formula	symmetry	theory	result
orthorhombic CsCaI3	-	r2SCAN+rVV10	quadrupole coupling size (Ca) 0.218 MHz; highest NQR line (Ca) 0.044 MHz
NaHgBrF2	No. 11	r2SCAN+rVV10 shifted to the HSE06 gap	onset of direct absorption at 1 per μm 3.69 eV; theoretical onset above band gap 0.16 eV; onset of direct absorption at 10 per μm 4.34 eV; direct absorption at 589 nm 0.00 per μm; efficiency of an ideal solar cell 0.5 μm thick by direct absorption 0.6 %
Y4Ir2Cu	R-3m	r²SCAN	nearest neighbours (Y–Ir) 2.93 Å; nearest neighbours (Y–Cu) 2.97 Å
Sc3Se2S2	C2/m	r²SCAN	nearest neighbours (Sc–S) 2.54 Å; nearest neighbours (Sc–Se) 2.72 Å
SrCaCuGe3 (strontium calcium copper germanide)	No. 69	r²SCAN	bulk modulus 61 GPa
SrAs2O4	No. 5	r2SCAN+rVV10	mean Bader basin volume (Sr) 17.1 Å³; mean Bader basin volume (As) 20.5 Å³; mean Bader basin volume (O) 15.7 Å³
UCo4B (uranium cobalt boride)	No. 191	r²SCAN	nearest neighbours (Co–B) 2.02 Å; nearest neighbours (Co–Co) 2.44 Å; nearest neighbours (U–B) 2.84 Å; nearest neighbours (U–Co) 2.84 Å
Tl3Zn2F7 (thallium zinc fluoride)	No. 139	r²SCAN	mean Bader basin volume (Tl) 26.6 Å³; mean Bader basin volume (Zn) 8.4 Å³; mean Bader basin volume (F) 13.0 Å³